At the DFT (r2SCAN) level, monoclinic Fe₁₂Sc₂P₇ (#6) shows a ΔEf of -0.56 eV per atom. According to DFT (LDA), orthorhombic CaGeN₂ (#19) has a ΔEf of -0.95 eV per atom.